Si-H bond oxidation by H2SO5 in water, with the Si(OSiH3)2(SiH3)-H cluster representing silicon's native oxide, 3 further explicit waters, etchant at 1 mol/L, its parts already together, multistep oxidation by LC-ωPBE-D3(BJ)/SMD//B3LYP-D4 (remark: this method missed its lab check; a structure keeps a stray imaginary mode) -> ΔG(INT) vs. separated reactants (adduct, 25 °C) 61.2 kJ/mol
reaction of aqueous HF2⁻ with Si(SiH3)3-Br (a cluster model of Si after halogen etching) that breaks the Si-Br bond, no further explicit waters, etchant at 1 mol/L, associative path by LC-ωPBE-D3(BJ)/SMD//B3LYP-D4 (remark: this method missed its lab check; with so few waters the separated reactants lie too high, so the etchant seems too reactive) -> ΔG(INT) vs. separated reactants (adduct, 25 °C) -15.3 kJ/mol, product-complex free energy at 25 °C, referenced to the free reactants -28.8 kJ/mol
aqueous Ga-O scission with H3PO4 as the etching species (GaCl2(H2O)-OGa(OH)2(H2O) cluster for Ga2O3), 3 further explicit waters, etchant at 1 mol/L, a path on which the metal first binds the new group by PBE0-D3(BJ)/SMD//B3LYP-D4 (remark: this method missed its lab check; a structure keeps a stray imaginary mode; includes the metal's uptake of water; the metal may hold too few waters; forms with a further bridge, which can be much lower, were left out) -> relative free energy of the pre-cleavage intermediate carrying a new non-aqua ligand on the metal (25 °C, sum of isolated reactants set to zero) -39.5 kJ/mol
germanium–fluorine bond cleavage in Ge(OH)3-F by H3PO4 under aqueous conditions, 3 further explicit waters, etchant at 1 mol/L, associative path by r2SCAN-D4/SMD//B3LYP-D4 (remark: this method missed its lab check) -> ΔG(INT) vs. separated reactants (adduct, 25 °C) -17.7 kJ/mol
HF-induced Si–Si bond scission in the silicon model cluster SiH2(SiH3)–SiH3 in the aqueous phase, 1 further explicit water, etchant at 1 mol/L, associative path by LC-ωPBE-D3(BJ)/SMD//B3LYP-D4 (remark: this method missed its lab check; a structure keeps a stray imaginary mode) -> ΔG(INT) vs. separated reactants (adduct, 25 °C) 146.1 kJ/mol
aqueous cleavage of the Ge-O bond of GeH(GeH3)2-OH (a cluster model of germanium) by F⁻, 3 further explicit waters, etchant at 1 mol/L, associative path by r2SCAN-D4/SMD//B3LYP-D4 (remark: this method missed its lab check) -> ΔG(INT) vs. separated reactants (adduct, 25 °C) 45.8 kJ/mol, ΔG‡ of TS2 (Ge–O scission with 2 H transfers, 25 °C) measured from the separated reactants 76.1 kJ/mol, product-complex free energy at 25 °C, referenced to the free reactants 73.5 kJ/mol
the aqueous cleavage of the Si-N bond of Si(OH)3-NHSiH3 (a cluster model of silicon nitride) by HF with H3PO4, 3 further explicit waters, etchant at 1 mol/L, its parts already together, associative path by PBE0-D3(BJ)/SMD//B3LYP-D4 (remark: this method missed its lab check) -> ΔG(INT) vs. separated reactants (adduct, 25 °C) -18.2 kJ/mol
Si–O bond cleavage in Si(OSiH3)2Cl-OSiH3 (a cluster model of SiO2) by F⁻ in aqueous solution, 3 further explicit waters, etchant at 1 mol/L, associative path by ωB97M-V/SMD//B3LYP-D4 (remark: this method missed its lab check) -> ΔG(INT) vs. separated reactants (adduct, 25 °C) -0.5 kJ/mol, product-complex free energy at 25 °C, referenced to the free reactants 5.3 kJ/mol
the aqueous oxidation of the Si-Si bond of SiF-Si at a corner of a ten-atom cage cut from silicon and capped with H, as on a (111) face (a cluster model of silicon) by H2O2 with HF, 3 further explicit waters, etchant at 1 mol/L, its parts already together, multistep oxidation by PBE0-D3(BJ)/SMD//B3LYP-D4 (remark: this method missed its lab check; a structure keeps a stray imaginary mode) -> ΔG(INT) vs. separated reactants (adduct, 25 °C) 68.0 kJ/mol
Si–O bond cleavage in Si(OSiH3)3-OH (a cluster model of SiO2) by F⁻ in aqueous solution, 3 further explicit waters, etchant at 1 mol/L, associative path by LC-ωPBE-D3(BJ)/SMD//B3LYP-D4 (remark: this method missed its lab check) -> ΔG(INT) vs. separated reactants (adduct, 25 °C) 32.6 kJ/mol, product-complex free energy at 25 °C, referenced to the free reactants 93.0 kJ/mol
the aqueous cleavage of the Si-Cl bond of Si(SiH3)3-Cl (a cluster model of silicon after a halogen's etch) by HO2⁻ (keeping its O-O bond), 3 further explicit waters, etchant at 1 mol/L, associative path by ωB97M-V/C-PCM//B3LYP-D4 (remark: this method missed its lab check) -> ΔG(INT) vs. separated reactants (adduct, 25 °C) -73.9 kJ/mol
hydrolytic cleavage of the gallium–phosphorus bond of the GaP model compound Ga(OH)2(H2O)-PH2 by H3O⁺ in aqueous acid, 4 further explicit waters, etchant at 1 mol/L, hydrolysis by ωB97M-V/SMD//B3LYP-D4 (remark: this method missed its lab check; includes the metal's uptake of water; the metal may hold too few waters) -> ΔG(intermediate) vs. separated reactants (bond intact, no new ligand on the metal except H2O, 25 °C) -6.2 kJ/mol
neutral Ga–P bond hydrolysis in Ga(OH)2(H2O)–PH2 (GaP cluster model) in water, 6 further explicit waters, in pure water, hydrolysis by LC-ωPBE-D3(BJ)/SMD//B3LYP-D4 (remark: this method missed its lab check; includes the metal's uptake of water; the metal may hold too few waters) -> ΔG(intermediate) vs. separated reactants (bond intact, no new ligand on the metal except H2O, 25 °C) -8.6 kJ/mol
V–O bond cleavage in VO(OH)2-OVO(OH)2 (a cluster model of V2O5) by F⁻ in aqueous solution, 3 further explicit waters, etchant at 1 mol/L, a path on which the metal first binds the new group by PBE0-D3(BJ)/SMD//B3LYP-D4 (remark: this method missed its lab check; includes the metal's uptake of water; the metal may hold too few waters; forms with a further bridge, which can be much lower, were left out) -> relative free energy of the pre-cleavage intermediate carrying a new non-aqua ligand on the metal (25 °C, sum of isolated reactants set to zero) -30.1 kJ/mol, product-complex free energy at 25 °C, referenced to the free reactants -7.2 kJ/mol